Computed values

transition state in the aqueous cleavage of the Ge-H bond of GeH(SiH3)2-H (a cluster model of SiGe) by F⁻ with NH4⁺, 3 further explicit waters, etchant at 1 mol/L, its parts already together, direct path with no adduct; at this point: Ge-F forms, Ge-N forms, Ge-H breaks and H transfer
functional: ωB97M-V/SMD//B3LYP-D4
Wiberg bond order between the central Ge and the leaving H: 0.26
net atomic charge of the germanium centre from intrinsic atomic orbitals: 0.39 e
IAO charge on the leaving H: -0.22 e